Computed values

ordered K0.5Na0.5I (11-20) surface (R-3m, No. 166), 7.1 Å film / r²SCAN (remark: doubtful: it includes the strain energy of another functional's geometry) / E_surf 0.2 J m⁻²
ordered SrCaSi0.5Ge0.5 (100) surface (Pmn2_1, No. 31), 7.4 Å film / PBE (remark: doubtful: it includes the strain energy of another functional's geometry) / E_surf 0.9 J m⁻²